Simulation summary

Q: What does DFT-PBEsol give for Al3GaO6 (R-3) (+2% uniaxial strain along [11-20]) (remark: doubtful)?
A: The mh* (harmonic average over directions) is 1.856 m_0.

Task: estimate the DFT (LDA) result for TiWSi4 (Amm2).
Answer: theoretical VBM–CBM gap 0.00 eV

Q: What does SevenNet-0 (machine-learned potential) give for CuAu-ordered InGaP2 (P-4m2)?
A: The cell volume per atom is 23.5 Å³ per atom.

Task: estimate the DFT-PBEsol result for Pd2GeSi (P2_1).
Answer: cell volume per atom 14.9 Å³ per atom

Task: estimate the DFT-PBEsol result for Cu2LaSi2 (I4/mmm) (+4.5% uniaxial strain along [110], other dimensions held).
Answer: theoretical VBM–CBM gap 0.00 eV
In experiments on unstrained Cu2LaSi2 (ThCr2Si2 type, I4/mmm), the band gap is 0 eV (a metal, no gap).

Q: What does DFT-HSE06 give for PtCuSb (F-43m)?
A: The theoretical VBM–CBM gap is 0.00 eV.

Q: What does DFT-PBE give for PbLi3 (Fm-3m)?
A: The DOS within ~0.2 eV of EF is 0.329 states/eV per atom and the mean Fermi speed is 8.206 10⁵ m/s.

Task: estimate the r2SCAN+SOC result for In3Ga5N8 (P3m1).
Answer: mh* (harmonic average over directions) 0.456 m_0